Compound  Space group  Theory  Result
CsAsS2  C2/m  r²SCAN+rVV10  density 3.50 g/cm³; energy above competing phases 34 meV/atom; cohesive energy 3.29 eV/atom
rhombohedral TlO(OH)  R3m  r²SCAN+rVV10  density 8.02 g/cm³; energy above competing phases 45 meV/atom; cohesive energy 3.49 eV/atom
orthorhombic Os2SnSi3 (osmium tin silicide)  C2221  r²SCAN  density 10.23 g/cm³; energy above competing phases 206 meV/atom; cohesive energy 5.75 eV/atom
CsIn4As3Se2  C2/c  r²SCAN+rVV10  density 5.18 g/cm³; energy above competing phases 28 meV/atom; cohesive energy 3.25 eV/atom
triclinic SrLa3Cr2Ru2O12  P1  r²SCANh  density 6.92 g/cm³; energy above competing phases 12 meV/atom
trigonal Tm7P3S6  P-31m  r²SCAN+rVV10  density 6.59 g/cm³; energy above competing phases 16 meV/atom
Rb3VOSe3  Pnma  r²SCAN+rVV10  density 3.85 g/cm³; energy above competing phases 1 meV/atom; cohesive energy 3.87 eV/atom
triclinic Rb2B10O14(OH)4·H2O  P-1  r²SCAN  density 2.45 g/cm³; energy above competing phases -2 meV/atom; cohesive energy 5.78 eV/atom